Simulation summary

compound, space group, theory, result
SrHfPt2, "P4/mmm, tetragonal", DFT-r2SCAN, mean Bader charge (Sr) 1.31 e; mean Bader charge (Hf) 1.90 e; mean Bader charge (Pt) -1.60 e
LiRa4Bi3O12, "Im-3m, cubic", DFT-r2SCAN, mean Bader charge (Li) 0.93 e; mean Bader charge (Ra) 1.64 e; mean Bader charge (Bi) 2.54 e; mean Bader charge (O) -1.26 e
K2CeTe3O12, "R-3m, rhombohedral", DFT-r2SCAN, mean Bader charge (K) 0.93 e; mean Bader charge (Ce) 2.46 e; mean Bader charge (Te) 3.50 e; mean Bader charge (O) -1.23 e
Ca2MgIr4Ga3, "P-4m2, tetragonal", DFT-r2SCAN, mean Bader charge (Ca) 1.45 e; mean Bader charge (Mg) 1.55 e; mean Bader charge (Ir) -1.42 e; mean Bader charge (Ga) 0.40 e
WMoCr, "P3m1, trigonal", DFT-r2SCAN, mean Bader charge (W) -0.25 e; mean Bader charge (Mo) -0.03 e; mean Bader charge (Cr) 0.28 e
Ag5In2F12, "C2/m, monoclinic", DFT-r2SCAN, mean Bader charge (Ag) 0.88 e; mean Bader charge (In) 2.21 e; mean Bader charge (F) -0.74 e
Rb3AcU2Te6, "C2/m, monoclinic", r2SCAN+rVV10, mean Bader charge (Rb) 0.78 e; mean Bader charge (Ac) 1.91 e; mean Bader charge (U) 1.73 e; mean Bader charge (Te) -1.29 e
La2Pt5B, "I4mm, tetragonal", DFT-r2SCAN, mean Bader charge (La) 1.68 e; mean Bader charge (Pt) -0.75 e; mean Bader charge (B) 0.37 e